DFT results

HfTiNi3CuGa2 (space group P3m1), (2,2) superlattice
functional: r²SCAN
volume: 13.8 Å³ per atom

HfZrTi2Ge8 (space group Pmm2), (2,2) superlattice
functional: r²SCAN
volume: 17.0 Å³ per atom

HgGeBiSb (space group I212121), (1,1) superlattice
functional: GGA-PBEsol
volume: 32.7 Å³ per atom

nickel digermanide (NiGe2) (space group Fm-3m)
functional: SevenNet-0 (machine-learned potential)
volume: 15.8 Å³ per atom